At the DFT-r2SCAN level, a (-122)-oriented surface of triclinic Sc9Ti2Ta2C11 (scandium titanium tantalum carbide) in P-1 shows a surface energy of 1.5 J/m2. According to DFT-r2SCAN, the (110) surface of InSn2I5 in Cmcm has a surface energy of 0.0 J/m2. According to r²SCAN+rVV10, the (010) monoclinic Cd30SnSe16S16 surface in Cm has a surface energy of 0.5 J/m2. At the DFT-r2SCAN level, the (331) cubic Sn12Ge4Si surface in Fd-3m shows a surface energy of 0.6 J/m2. At the r²SCAN+rVV10 level, the (0001) surface of Na3As in P63/mmc shows a surface energy of 0.4 J/m2. According to DFT-r2SCAN, the (010) monoclinic B4O3N2 surface in Cm has a surface energy of 2.2 J/m2. According to DFT-r2SCAN, a (0001)-oriented surface of rhombohedral NiV3O6 (nickel vanadium oxide) in R-3 has a surface energy of 1.0 J/m2. According to r²SCAN+rVV10, the (331) cubic Li-Rh-Al compound LiRhAl2 surface in Fm-3m has a surface energy of 1.6 J/m2. According to DFT-r2SCAN, a (001)-oriented surface of tetragonal TaNbO5 (tantalum niobium oxide) in I4_1md (remark: may be polar) has a surface energy of 0.9 J/m2. At the r²SCAN+U level, a (11-20)-oriented surface of hexagonal CuBe4CoO6 (copper beryllium cobalt oxide) in P6_3/mmc (without spin polarization) shows a surface energy of 1.7 J/m2. At the DFT-r2SCAN level, a (101)-oriented surface of tetragonal TiP2 (titanium phosphide) in I4/mcm shows a surface energy of 1.3 J/m2. At the DFT-r2SCAN level, a (010)-oriented surface of monoclinic LiAgGa2O4 (lithium silver gallium oxide) in Pc shows a surface energy of 1.2 J/m2. At the r²SCAN+rVV10 level, the (100) surface of BSBr in Pca21 shows a surface energy of 0.2 J/m2. At the DFT-r2SCAN level, a (401)-oriented surface of orthorhombic Ni2B (nickel boride) in Cmce (without spin polarization) shows a surface energy of 2.5 J/m2. According to r²SCAN+rVV10, a (101)-oriented surface of orthorhombic SnSe2 (tin selenide) in Pnma has a surface energy of 0.2 J/m2. At the DFT-r2SCAN level, a (311)-oriented surface of cubic Ni17B8 (nickel boride) in Fm-3m (without spin polarization) (remark: perhaps lowered by a distortion) shows a surface energy of 2.2 J/m2. According to DFT-r2SCAN, the (100) surface of Pb3Ru3O11 in Pn-3 has a surface energy of 0.7 J/m2. According to optB86b-vdW, the (001) tetragonal Rh-Bi compound RhBi surface in P4/nmm has a surface energy of 0.2 J/m2. According to DFT-r2SCAN, the (0001) surface of Ta2Pd2C in P-3m1 has a surface energy of 1.4 J/m2. At the DFT-r2SCAN level, the (011) monoclinic BaCaAgIO6 surface in Pc shows a surface energy of 0.6 J/m2. According to DFT-r2SCAN, a (111)-oriented surface of orthorhombic Fe2PtB2 (iron platinum boride) in Cmmm has a surface energy of 1.8 J/m2. According to r²SCAN+rVV10, the (001) surface of PbLa2Sb2Te3 in P4/nmm has a surface energy of 0.3 J/m2. According to r²SCAN+rVV10, the (001) orthorhombic Sr3TeSe2 surface in Immm has a surface energy of 0.5 J/m2. At the r²SCAN+rVV10 level, the (01-11) trigonal LuCdAsSe surface in P3m1 (remark: may be polar) shows a surface energy of 0.7 J/m2. According to DFT-r2SCAN, a (001)-oriented surface of tetragonal KIrGe (potassium iridium germanide) in P4/nmm has a surface energy of 0.1 J/m2. At the DFT-r2SCAN level, the (101) surface of Nb10ZnAl4 in P2/m shows a surface energy of 2.2 J/m2. According to DFT-r2SCAN, the (0001) hexagonal Zr2N2Te surface in P6_3/mmc has a surface energy of 0.7 J/m2. According to DFT-r2SCAN, a (110)-oriented surface of tetragonal Ti2CuAuSi2 (titanium copper gold silicide) in P-4m2 has a surface energy of 1.4 J/m2. At the DFT-r2SCAN level, a (0001)-oriented surface of rhombohedral Sc2Te3 (scandium telluride) in R-3m shows a surface energy of 0.0 J/m2. According to r²SCAN+rVV10, a (10-13)-oriented surface of hexagonal RhB (rhodium boride) in P6_3/mmc has a surface energy of 2.5 J/m2. According to DFT-r2SCAN, the (210) surface of Rb2AgTaO4 in P4/mmm has a surface energy of 0.6 J/m2. At the DFT-r2SCAN level, the (210) cubic Li-Pt-Ga compound Li2PtGa surface in F-43m shows a surface energy of 1.1 J/m2.